Relaxed structures from a DFT study of these cases:
- MoCl5 adsorbed on a full inhibitor layer of hexanethiol (bound by HexSH → C6H13S* + ½ H2; 5.9 per nm²) on bare Mo(110)
- the reaction [C6H13S]* + MoCl5 → Cl* + [C6H13S]MoCl4* at a full inhibitor layer of hexanethiol (bound by HexSH → C6H13S* + ½ H2; 5.9 per nm²) on bare Mo(110)
- the reaction MoCl5 → MoCl4* + Cl* at a full inhibitor layer of hexanethiol (bound by HexSH → C6H13S* + ½ H2; 5.9 per nm²) on bare Mo(110)
- MoCl5 adsorbed on a full inhibitor layer of hexanethiol (bound by HexSH → C6H13S* + ½ H2; 5.9 per nm²), less one molecule per cell, on bare Mo(110)
- the reaction MoCl5 → MoCl5* (between the inhibitors) at a full inhibitor layer of hexanethiol (bound by HexSH → C6H13S* + ½ H2; 5.9 per nm²), less one molecule per cell, on bare Mo(110)
- the reaction [C6H13S]* + MoCl5 → Cl* + [C6H13S]MoCl4* at a full inhibitor layer of hexanethiol (bound by HexSH → C6H13S* + ½ H2; 5.9 per nm²), less one molecule per cell, on bare Mo(110)

They can include metastable forms and reference structures, such as a clean host or a free molecule. Learned potentials proposed many of the starting structures, and made any amorphous part.

A slab (C54Cl5H117Mo89S9, net moment 1.6 μB), relaxed in r2SCAN+rVV10 with the first 44 atoms held:
274
Lattice="12.9631 0 0 -6.1003 11.8623 0 0 0 35" pbc="T T F"
Mo 6.482 0 6
Mo 9.15 0.539 6
Mo 11.819 1.078 6
Mo 1.525 1.618 6
Mo 4.194 2.157 6
Mo 6.863 2.696 6
Mo 9.532 3.235 6
Mo -0.762 3.774 6
Mo 1.906 4.314 6
Mo 4.575 4.853 6
Mo 7.244 5.392 6
Mo -3.05 5.931 6
Mo -0.381 6.47 6
Mo 2.288 7.01 6
Mo 4.957 7.549 6
Mo 7.625 8.088 6
Mo -2.669 8.627 6
Mo 0 9.166 6
Mo 2.669 9.706 6
Mo 5.338 10.245 6
Mo -4.957 10.784 6
Mo -2.288 11.323 6
Mo 0 0 8.223
Mo 2.669 0.539 8.223
Mo 5.338 1.078 8.223
Mo 8.007 1.618 8.223
Mo 10.676 2.157 8.223
Mo 0.381 2.696 8.223
Mo 3.05 3.235 8.223
Mo 5.719 3.774 8.223
Mo 8.388 4.314 8.223
Mo -1.906 4.853 8.223
Mo 0.763 5.392 8.223
Mo 3.431 5.931 8.223
Mo 6.1 6.47 8.223
Mo 8.769 7.01 8.223
Mo -1.525 7.549 8.223
Mo 1.144 8.088 8.223
Mo 3.813 8.627 8.223
Mo 6.482 9.166 8.223
Mo -3.813 9.706 8.223
Mo -1.144 10.245 8.223
Mo 1.525 10.784 8.223
Mo 4.194 11.323 8.223
Mo 9.155 0.523 10.444
Mo 4.213 2.126 10.445
Mo -0.738 3.751 10.432
Mo 4.558 4.864 10.446
Mo 7.269 5.372 10.423
Mo -0.393 6.49 10.432
Mo 2.305 6.995 10.423
Mo 4.951 7.548 10.449
Mo 7.613 8.109 10.437
Mo -2.651 8.618 10.426
Mo 2.657 9.716 10.443
Mo 5.355 10.236 10.44
Mo 11.819 1.091 10.451
Mo 1.543 1.614 10.452
Mo 6.872 2.697 10.472
Mo 9.518 3.23 10.494
Mo 1.923 4.31 10.466
Mo -3.045 5.931 10.452
Mo -0.014 9.166 10.459
Mo -4.969 10.789 10.465
Mo -2.292 11.335 10.452
Mo 0.407 11.859 10.468
Mo 6.114 6.481 12.545
Mo 3.024 3.264 12.625
Mo 5.726 3.802 12.576
Mo -1.863 4.878 12.561
Mo 0.767 5.429 12.578
Mo 8.748 7.058 12.56
Mo 1.127 8.093 12.567
Mo 3.776 8.653 12.559
Mo -3.832 9.727 12.576
Mo -1.17 10.252 12.591
Mo 4.17 11.357 12.586
Mo 6.853 11.861 12.598
Mo 2.661 0.553 12.696
Mo 5.265 1.084 12.654
Mo 7.98 1.64 12.71
Mo 10.689 2.147 12.653
Mo 0.339 2.701 12.657
Mo -1.539 7.544 12.747
Mo 6.449 9.151 12.735
Mo 1.499 10.797 12.689
Mo 8.448 4.389 12.754
Mo 3.485 5.983 12.763
S 7.126 3.15 14.415
S 2.154 4.643 14.396
S 9.9 5.899 14.37
S 4.909 7.435 14.38
S -0.192 8.848 14.424
S -5.184 10.374 14.449
S 2.826 11.777 14.54
S 3.919 1.303 14.679
S -1.022 2.762 14.673
H 11.728 0.486 15.517
H 2.634 9.647 15.634
H -2.373 10.946 15.652
H 7.852 8.446 15.823
H -0.13 6.996 15.886
C 12.012 1.441 15.965
H 2.077 2.987 16.043
H 5.084 5.726 15.988
C 2.837 10.646 16.029
C 3.973 0.067 16.063
H 6.972 1.514 16.079
H 10.037 4.28 16.064
C 10.015 5.369 16.145
C 5.053 6.811 16.126
C -0.091 8.067 16.109
C 7.89 9.504 16.097
C 7.14 2.586 16.179
C 2.185 4.067 16.156
H 0.091 1.379 16.293
H 5.012 0.049 16.405
H 3.872 10.681 16.379
H 8.161 2.744 16.534
H 3.196 4.269 16.518
H -1.961 5.699 16.478
H 6.035 7.142 16.472
H 0.914 8.303 16.467
H -4.068 9.729 16.461
H 5.119 3.129 16.636
H 0.141 4.553 16.59
H 7.938 5.642 16.613
H 2.974 7.021 16.616
H 10.062 1.881 16.697
H -2.146 8.308 16.679
H 5.84 9.693 16.696
H 0.845 11.015 16.723
H 2.002 0.461 16.801
C 11.087 1.864 17.087
C 6.109 3.201 17.102
C 1.12 4.623 17.078
C 8.915 5.842 17.069
C 3.949 7.23 17.073
C -1.15 8.491 17.101
C 6.837 9.889 17.11
C 1.87 11.071 17.111
C 3.035 0.515 17.169
H 8.983 6.924 17.223
H 3.994 8.31 17.246
H 6.318 4.261 17.272
H 1.304 5.68 17.295
H -1.078 9.568 17.285
H 6.89 10.963 17.306
H 8.155 0.255 17.373
H 3.226 1.572 17.39
H 11.325 2.894 17.378
H 0.908 2.759 18.129
H 4.79 11.815 18.068
H 5.92 1.381 18.231
H 8.916 4.034 18.24
H 3.982 5.404 18.215
H -1.078 6.652 18.223
H 6.944 8.042 18.225
H 1.826 9.174 18.152
C 11.142 0.988 18.325
H -3.1 10.518 18.272
C 6.128 2.44 18.43
C 1.126 3.808 18.372
C 9.042 5.111 18.408
C 4.092 6.48 18.398
C -0.978 7.727 18.414
C 7.028 9.119 18.418
C 1.996 10.232 18.379
C -2.932 11.584 18.463
H 12.166 0.966 18.717
H 3.028 10.297 18.745
H 7.144 2.472 18.844
H 2.141 3.811 18.79
H 10.066 5.231 18.782
H 5.114 6.614 18.773
H 0.048 7.868 18.775
H 8.051 9.277 18.779
H -1.902 11.665 18.831
H 9.176 1.522 18.989
H 4.129 2.883 19.098
H -0.867 4.269 19.053
H 7.041 5.474 19.124
H 2.085 6.823 19.117
H 0.009 10.572 19.13
H 1.177 0.098 19.181
H -2.978 8.029 19.158
H 5.022 9.382 19.156
C 10.194 1.485 19.403
C 0.159 4.282 19.446
C 2.208 0.202 19.545
C 5.155 2.946 19.486
C 8.072 5.565 19.491
C 3.116 6.905 19.489
C -1.945 8.135 19.517
C 6.051 9.514 19.517
C 1.044 10.681 19.481
H 2.359 1.275 19.713
H 10.447 2.519 19.669
H 5.342 4.006 19.687
H 0.372 5.326 19.702
H 8.227 6.629 19.701
H 3.27 7.962 19.728
H -1.81 9.197 19.749
H 6.16 10.582 19.734
H 1.188 11.751 19.666
H 0.051 2.377 20.432
H 3.928 11.44 20.369
H 3.123 5.011 20.499
H -1.883 6.249 20.541
H 5.136 1.085 20.56
H 8.106 3.698 20.555
H 6.134 7.648 20.577
H 1.088 8.843 20.591
C 10.187 0.623 20.652
C 0.234 3.424 20.704
H -3.86 10.243 20.682
C 5.26 2.152 20.784
C 8.226 4.764 20.781
C 3.268 6.067 20.753
C -1.763 7.309 20.785
C 6.239 8.715 20.801
C 1.217 9.914 20.786
C -3.75 11.319 20.865
H 11.17 0.662 21.136
H 1.26 3.459 21.089
H 4.301 6.152 21.11
H -0.73 7.421 21.135
H 2.248 10.034 21.138
H 8.139 1.127 21.161
H 6.273 2.259 21.188
H 9.249 4.875 21.156
H 7.27 8.847 21.153
H -2.732 11.457 21.247
H 3.233 2.488 21.48
H -1.77 3.799 21.453
H 6.215 5.057 21.536
H 1.273 6.387 21.543
C 9.121 1.055 21.637
H -3.758 7.615 21.574
H 4.234 8.988 21.582
H -0.781 10.241 21.557
H -5.781 11.636 21.561
C 4.258 2.57 21.849
C -0.733 3.844 21.798
C 7.249 5.166 21.875
C 2.313 6.457 21.872
C -2.719 7.686 21.906
C 5.271 9.106 21.909
C 0.257 10.357 21.88
C -4.756 11.764 21.917
H 9.348 2.04 22.053
H -0.543 4.867 22.132
H 0.413 11.404 22.148
H 1.472 0.957 22.171
H 4.42 3.604 22.161
H 7.393 6.207 22.172
H 2.487 7.481 22.209
H -2.549 8.71 22.247
H 5.401 10.146 22.216
H 9.024 0.333 22.45
H 4.346 1.944 22.738
H -0.664 3.195 22.671
H 2.428 5.802 22.737
H 7.381 4.546 22.763
H -2.604 7.024 22.766
H 5.407 8.485 22.796
H 0.394 9.772 22.791
H -4.656 11.189 22.839
Cl 11.337 0.949 24.148
Cl 7.155 1.909 24.146
Cl 9.774 3.777 24.425
Mo 9.268 1.526 24.962
Cl 2.646 11.091 25.012
Cl 9.33 1.802 27.155

A slab (C54Cl5H117Mo89S9, net moment 1.6 μB), relaxed in r2SCAN+rVV10 with the first 44 atoms held:
274
Lattice="12.9631 0 0 -6.1003 11.8623 0 0 0 35" pbc="T T F"
Mo 6.482 0 6
Mo 9.15 0.539 6
Mo 11.819 1.078 6
Mo 1.525 1.618 6
Mo 4.194 2.157 6
Mo 6.863 2.696 6
Mo 9.532 3.235 6
Mo -0.762 3.774 6
Mo 1.906 4.314 6
Mo 4.575 4.853 6
Mo 7.244 5.392 6
Mo -3.05 5.931 6
Mo -0.381 6.47 6
Mo 2.288 7.01 6
Mo 4.957 7.549 6
Mo 7.625 8.088 6
Mo -2.669 8.627 6
Mo 0 9.166 6
Mo 2.669 9.706 6
Mo 5.338 10.245 6
Mo -4.957 10.784 6
Mo -2.288 11.323 6
Mo 0 0 8.223
Mo 2.669 0.539 8.223
Mo 5.338 1.078 8.223
Mo 8.007 1.618 8.223
Mo 10.676 2.157 8.223
Mo 0.381 2.696 8.223
Mo 3.05 3.235 8.223
Mo 5.719 3.774 8.223
Mo 8.388 4.314 8.223
Mo -1.906 4.853 8.223
Mo 0.763 5.392 8.223
Mo 3.431 5.931 8.223
Mo 6.1 6.47 8.223
Mo 8.769 7.01 8.223
Mo -1.525 7.549 8.223
Mo 1.144 8.088 8.223
Mo 3.813 8.627 8.223
Mo 6.482 9.166 8.223
Mo -3.813 9.706 8.223
Mo -1.144 10.245 8.223
Mo 1.525 10.784 8.223
Mo 4.194 11.323 8.223
Mo 9.155 0.522 10.445
Mo 4.214 2.128 10.443
Mo -0.736 3.745 10.432
Mo 4.557 4.863 10.446
Mo 7.269 5.374 10.425
Mo -3.043 5.932 10.448
Mo -0.394 6.491 10.43
Mo 2.306 6.992 10.422
Mo 4.95 7.547 10.45
Mo 7.612 8.111 10.434
Mo -2.651 8.619 10.425
Mo 2.657 9.715 10.446
Mo 5.353 10.236 10.439
Mo -2.292 11.335 10.449
Mo 11.818 1.089 10.453
Mo 1.54 1.616 10.455
Mo 6.873 2.699 10.473
Mo 9.516 3.228 10.491
Mo 1.92 4.306 10.467
Mo -0.012 9.167 10.458
Mo -4.969 10.792 10.465
Mo 0.409 11.859 10.47
Mo -1.862 4.867 12.547
Mo 6.114 6.483 12.549
Mo 12.957 -0.001 12.601
Mo 5.267 1.085 12.649
Mo 3.024 3.262 12.626
Mo 5.723 3.801 12.574
Mo 0.767 5.426 12.574
Mo 8.744 7.06 12.553
Mo 1.13 8.086 12.562
Mo 3.782 8.649 12.563
Mo -3.832 9.727 12.577
Mo -1.174 10.251 12.586
Mo 4.167 11.354 12.585
Mo 2.666 0.551 12.691
Mo 7.981 1.637 12.71
Mo 10.694 2.146 12.661
Mo 0.338 2.694 12.679
Mo 8.454 4.392 12.747
Mo 6.451 9.155 12.727
Mo 1.497 10.787 12.705
Mo 3.477 5.975 12.765
Mo -1.534 7.543 12.755
S -2.996 5.957 14.338
S 7.133 3.161 14.405
S 2.127 4.616 14.403
S 4.889 7.404 14.389
S -0.167 8.875 14.415
S -5.19 10.37 14.453
S 2.828 11.786 14.539
S 3.921 1.299 14.672
S -1.039 2.73 14.709
H 11.682 0.465 15.586
H -2.394 10.936 15.627
H 2.701 9.694 15.706
H 7.778 8.421 15.801
H 0.02 7.082 15.934
C 3.964 0.05 16.045
C 11.976 1.422 16.024
H 1.997 2.953 16.043
H 5.001 5.681 15.988
H 7.017 1.523 16.065
H 10.274 4.412 16.068
C -2.821 5.496 16.113
C 5.026 6.765 16.133
C -0.008 8.159 16.124
C 7.864 9.473 16.089
C 2.885 10.709 16.069
C 7.153 2.599 16.164
C 2.148 4.028 16.162
H 0.055 1.352 16.348
H 5.004 0.017 16.385
H -1.878 5.937 16.441
H -4.08 9.65 16.441
H 3.924 10.777 16.402
H 8.166 2.789 16.527
H 3.171 4.188 16.511
H 8.039 5.609 16.523
H 6.029 7.044 16.464
H 0.98 8.468 16.472
H 5.116 3.105 16.59
H 0.128 4.576 16.635
H 2.968 7.083 16.654
H -2.077 8.324 16.681
H 5.832 9.733 16.721
H 1.998 0.461 16.785
H 10.032 1.877 16.78
H 0.896 11.068 16.783
C 8.987 5.884 17.003
C 6.096 3.184 17.075
C 1.119 4.616 17.103
C 3.96 7.232 17.1
C -1.09 8.545 17.108
C 6.841 9.882 17.124
C 3.031 0.499 17.155
C 11.063 1.866 17.155
H 8.966 6.968 17.158
C 1.926 11.142 17.155
H 6.287 4.244 17.265
H 1.341 5.666 17.318
H 4.067 8.305 17.287
H -1.061 9.624 17.289
H 6.939 10.95 17.341
H 8.201 0.332 17.397
H 3.235 1.551 17.387
H 11.306 2.902 17.419
H 5.895 1.345 18.171
H 0.883 2.757 18.16
H 9.075 4.08 18.164
H 3.906 5.391 18.216
H -0.944 6.713 18.236
H 6.877 8.011 18.2
H 1.928 9.259 18.222
H -3.147 10.492 18.237
H 4.794 11.838 18.192
C 9.132 5.162 18.338
C 11.141 1.019 18.418
C 6.105 2.4 18.388
C 1.126 3.801 18.399
C 4.074 6.457 18.414
C -0.899 7.793 18.425
C 7.02 9.078 18.413
C 2.077 10.324 18.435
C -2.946 11.55 18.438
H 10.135 5.345 18.742
H 12.175 1.012 18.786
H 7.121 2.421 18.803
H 2.145 3.783 18.803
H 5.105 6.532 18.783
H 0.113 7.985 18.801
H 8.057 9.175 18.755
H 3.108 10.414 18.798
H -1.909 11.597 18.795
H 7.095 5.472 18.948
H 4.106 2.819 19.071
H -0.85 4.3 19.104
H -2.924 8.008 19.13
H 1.185 0.12 19.188
H 9.181 1.51 19.16
H 2.092 6.884 19.151
H 5.046 9.426 19.198
H 0.085 10.652 19.183
C 5.134 2.895 19.449
C 8.102 5.556 19.379
C 2.224 0.18 19.541
C 10.22 1.537 19.518
C 0.181 4.297 19.484
C 3.128 6.917 19.516
C -1.904 8.16 19.508
C 6.087 9.495 19.542
C 1.119 10.762 19.537
H 5.309 3.958 19.643
H 2.415 1.243 19.733
H 10.443 2.594 19.709
H 0.416 5.338 19.733
H 8.229 6.609 19.651
H -1.82 9.229 19.735
H 1.258 11.832 19.735
H 3.331 7.965 19.76
H 6.255 10.551 19.783
H 8.094 3.636 20.333
H 5.108 1.043 20.535
H 0.065 2.396 20.477
H 3.082 5.016 20.514
C 8.184 4.689 20.624
H -1.792 6.288 20.556
H 6.096 7.599 20.553
H 1.189 8.91 20.622
H -3.902 10.192 20.63
H 4.059 11.554 20.618
C 0.256 3.442 20.746
C 10.32 0.757 20.823
C 5.259 2.108 20.75
C 3.251 6.067 20.776
C -1.711 7.356 20.788
C 6.257 8.654 20.802
C 1.294 9.98 20.832
C -3.74 11.256 20.838
H 6.287 2.197 21.122
H 1.282 3.471 21.129
H 9.175 4.793 21.082
H 4.28 6.124 21.147
H -0.687 7.508 21.149
H 7.295 8.724 21.149
H 11.344 0.836 21.206
H 6.128 5.09 21.187
H 2.318 10.117 21.196
H -2.709 11.339 21.199
H 8.308 1.153 21.53
H 3.258 2.481 21.496
H -1.741 3.869 21.487
C 7.12 5.038 21.642
H 1.262 6.45 21.559
H -3.729 7.558 21.564
H 4.277 8.987 21.62
H -0.722 10.245 21.583
H -5.736 11.64 21.588
C 4.294 2.555 21.838
C -0.707 3.875 21.842
C 9.339 1.231 21.886
C 2.303 6.473 21.894
C -2.697 7.715 21.888
C 5.323 9.058 21.933
C 0.309 10.387 21.918
C -4.699 11.713 21.927
H 4.478 3.588 22.137
H 7.315 6.011 22.099
H 1.586 0.889 22.208
H 9.513 2.273 22.163
H -0.487 4.885 22.193
H 2.517 7.483 22.249
H -2.603 8.762 22.186
H 5.506 10.088 22.248
H 0.429 11.437 22.193
H 7.063 4.277 22.423
H 4.398 1.943 22.735
H -0.655 3.208 22.705
H 2.395 5.801 22.748
H 9.416 0.637 22.798
H -2.552 7.105 22.779
H 5.46 8.416 22.804
H 0.445 9.792 22.823
H -4.603 11.1 22.825
Cl 9.365 4.768 24.123
Cl 5.181 5.745 24.21
Cl 7.813 7.575 24.552
Cl 6.77 3.01 24.889
Mo 7.301 5.306 24.977
Cl 7.381 5.455 27.181

A slab (C54H117Mo88S9), relaxed in r2SCAN+rVV10 with the first 44 atoms held:
268
Lattice="12.9631 0 0 -6.1003 11.8623 0 0 0 30" pbc="T T F"
Mo 6.482 0 6
Mo 9.15 0.539 6
Mo 11.819 1.078 6
Mo 1.525 1.618 6
Mo 4.194 2.157 6
Mo 6.863 2.696 6
Mo 9.532 3.235 6
Mo -0.762 3.774 6
Mo 1.906 4.314 6
Mo 4.575 4.853 6
Mo 7.244 5.392 6
Mo -3.05 5.931 6
Mo -0.381 6.47 6
Mo 2.288 7.01 6
Mo 4.957 7.549 6
Mo 7.625 8.088 6
Mo -2.669 8.627 6
Mo 0 9.166 6
Mo 2.669 9.706 6
Mo 5.338 10.245 6
Mo -4.957 10.784 6
Mo -2.288 11.323 6
Mo 0 0 8.223
Mo 2.669 0.539 8.223
Mo 5.338 1.078 8.223
Mo 8.007 1.618 8.223
Mo 10.676 2.157 8.223
Mo 0.381 2.696 8.223
Mo 3.05 3.235 8.223
Mo 5.719 3.774 8.223
Mo 8.388 4.314 8.223
Mo -1.906 4.853 8.223
Mo 0.763 5.392 8.223
Mo 3.431 5.931 8.223
Mo 6.1 6.47 8.223
Mo 8.769 7.01 8.223
Mo -1.525 7.549 8.223
Mo 1.144 8.088 8.223
Mo 3.813 8.627 8.223
Mo 6.482 9.166 8.223
Mo -3.813 9.706 8.223
Mo -1.144 10.245 8.223
Mo 1.525 10.784 8.223
Mo 4.194 11.323 8.223
Mo 9.16 0.516 10.437
Mo 4.217 2.127 10.44
Mo -0.739 3.75 10.436
Mo 4.56 4.866 10.441
Mo 7.267 5.374 10.422
Mo -0.395 6.491 10.434
Mo 2.303 6.996 10.423
Mo 7.615 8.107 10.443
Mo -2.654 8.621 10.428
Mo 5.353 10.236 10.445
Mo 11.824 1.084 10.463
Mo 1.536 1.62 10.453
Mo 6.876 2.694 10.467
Mo 9.523 3.235 10.471
Mo 1.916 4.311 10.459
Mo -3.049 5.931 10.452
Mo 4.947 7.548 10.453
Mo -0.013 9.17 10.464
Mo 2.66 9.714 10.454
Mo -4.969 10.792 10.468
Mo -2.288 11.335 10.461
Mo 0.4 11.857 10.458
Mo -1.883 4.877 12.55
Mo 12.961 -0.001 12.598
Mo 7.981 1.652 12.616
Mo 10.683 2.135 12.643
Mo 3.031 3.265 12.587
Mo 5.719 3.805 12.572
Mo 0.76 5.43 12.571
Mo 6.102 6.479 12.552
Mo 8.746 7.052 12.561
Mo 1.12 8.098 12.571
Mo 3.781 8.644 12.565
Mo -3.835 9.732 12.583
Mo -1.16 10.252 12.592
Mo 4.154 11.356 12.618
Mo 2.676 0.553 12.683
Mo 5.28 1.094 12.673
Mo 0.346 2.706 12.695
Mo -1.545 7.541 12.743
Mo 6.456 9.158 12.721
Mo 1.518 10.803 12.702
Mo 8.435 4.375 12.762
Mo 3.456 5.965 12.77
S 7.128 3.052 14.394
S 2.102 4.541 14.391
S 9.882 5.855 14.377
S 4.861 7.343 14.403
S -0.199 8.796 14.447
S -5.183 10.307 14.486
S 2.833 11.631 14.642
S 3.92 1.202 14.707
S -1.056 2.642 14.715
H 11.677 0.348 15.531
H 2.643 9.407 15.616
H -2.35 10.799 15.603
H 7.784 8.265 15.726
H -0.109 6.874 15.833
H 5.026 5.537 15.912
C 11.983 1.293 15.986
H 2.05 2.843 15.999
H 10.151 4.226 16.049
C 2.907 10.386 16.025
C -2.088 11.769 16.033
H 7.256 1.466 16.111
C 2.166 3.92 16.137
C 10.063 5.311 16.142
C 5.044 6.613 16.108
C -0.051 7.934 16.094
C 7.895 9.302 16.058
C 7.257 2.556 16.172
H 0.065 1.21 16.298
H 3.953 10.359 16.342
H 6.05 6.887 16.434
H 0.966 8.146 16.433
H -4.04 9.445 16.403
H -1.043 11.735 16.358
H 8.247 2.874 16.503
H 3.188 4.102 16.479
H -1.929 5.694 16.463
H 5.183 2.884 16.615
H 0.136 4.391 16.64
H 7.983 5.456 16.653
H 2.995 6.863 16.687
H -2.086 8.161 16.738
H 5.878 9.54 16.736
H 2.051 0.283 16.803
H 10.045 1.713 16.771
H 0.954 10.808 16.798
C 11.078 1.7 17.137
C 6.157 3.045 17.092
C 1.129 4.457 17.1
C 8.956 5.711 17.09
C 3.992 7.029 17.113
C -1.076 8.339 17.13
C 6.893 9.69 17.122
C 3.088 0.329 17.162
H 8.958 6.795 17.246
C 1.994 10.833 17.152
H 6.255 4.12 17.276
H 1.314 5.512 17.328
H 4.072 8.102 17.313
H -1.002 9.414 17.323
H 6.987 10.759 17.342
H 8.312 0.019 17.389
H 3.279 1.382 17.401
H 11.318 2.73 17.43
H 0.941 2.578 18.126
H 4.803 11.643 18.111
H 6.075 1.207 18.199
H 4.008 5.174 18.206
H -0.959 6.49 18.232
H 6.954 7.817 18.19
H 1.927 8.957 18.221
H -3.066 10.314 18.228
H 9.089 3.904 18.252
C 11.171 0.812 18.37
C 6.234 2.273 18.409
C 1.173 3.621 18.38
C 9.147 4.986 18.423
C 4.152 6.242 18.412
C -0.871 7.565 18.431
C 7.089 8.884 18.405
C 2.126 10.014 18.428
C -2.871 11.371 18.437
H 12.212 0.778 18.717
H 8.128 8.992 18.742
H 7.254 2.348 18.808
H 2.201 3.61 18.765
H 10.166 5.172 18.785
H 5.188 6.339 18.762
H 0.159 7.717 18.778
H 3.166 10.06 18.778
H -1.83 11.424 18.785
H 4.228 2.639 19.105
H -0.795 4.079 19.128
H 9.234 1.299 19.166
H 7.136 5.227 19.158
H 2.175 6.607 19.187
H -2.865 7.819 19.204
H 5.115 9.195 19.201
H 0.161 10.42 19.199
H -4.838 11.768 19.205
C 10.279 1.302 19.504
C 5.255 2.721 19.484
C 0.241 4.082 19.491
C 8.163 5.372 19.518
C 3.214 6.666 19.534
C -1.83 7.953 19.548
C 6.156 9.29 19.537
C 1.202 10.496 19.539
C -3.798 11.85 19.547
H 2.474 1.056 19.729
H 10.518 2.35 19.726
H 5.412 3.782 19.71
H 8.26 6.441 19.74
H 1.381 11.563 19.724
H 0.466 5.121 19.757
H 3.39 7.718 19.782
H -1.72 9.02 19.769
H 6.302 10.351 19.768
H 0.147 2.162 20.444
H 5.255 0.84 20.517
H 3.211 4.761 20.522
H 4.102 11.286 20.54
H 8.288 3.496 20.554
H -1.708 6.079 20.587
H 6.209 7.402 20.557
H 1.228 8.654 20.639
H -3.776 10.009 20.649
C 0.348 3.2 20.73
C 10.397 0.475 20.777
C 5.392 1.9 20.761
C 8.372 4.563 20.792
C 3.378 5.811 20.785
C -1.612 7.144 20.82
C 6.352 8.46 20.8
C 1.363 9.722 20.84
C -3.636 11.077 20.849
H 11.433 0.517 21.135
H 6.42 1.992 21.133
H 1.384 3.219 21.088
H 9.401 4.712 21.142
H 4.418 5.875 21.125
H 7.394 8.555 21.131
H -0.58 7.285 21.161
H 2.394 9.832 21.198
H -2.604 11.186 21.203
H 8.417 0.888 21.549
H 3.384 2.222 21.508
H -1.627 3.597 21.528
H 6.367 4.774 21.583
H 1.401 6.147 21.608
H -3.61 7.377 21.625
H 4.374 8.756 21.629
H -0.64 10.043 21.597
H -5.636 11.404 21.609
C 9.457 0.931 21.883
C 4.417 2.301 21.858
C -0.586 3.609 21.86
C 7.4 4.915 21.909
C 2.446 6.204 21.923
C -2.573 7.507 21.944
C 5.418 8.851 21.936
C 0.395 10.161 21.929
C -4.601 11.522 21.939
H 1.646 0.713 22.192
H 9.665 1.963 22.179
H 4.578 3.334 22.174
H -0.364 4.62 22.212
H 7.509 5.958 22.216
H -2.45 8.549 22.249
H 5.577 9.888 22.242
H 0.54 11.214 22.186
H 2.634 7.228 22.255
H 4.518 1.662 22.738
H -0.502 2.932 22.712
H 9.545 0.303 22.772
H 7.558 4.289 22.79
H 2.568 5.544 22.785
H -2.416 6.88 22.824
H 5.565 8.217 22.812
H 0.52 9.573 22.841
H -4.475 10.937 22.852
